First-principles data

1. intermetallic Ta3Pd [Pm-3n], Au dopant on a Pd site, site fraction 1/8: optB88-vdW DOS near EF (about ±0.4 eV) 1.036 states/eV per atom
2. intermetallic MgLa7 [Fm-3m]: DFT (PBEsol) DOS near EF (about ±0.4 eV) 1.285 states/eV per atom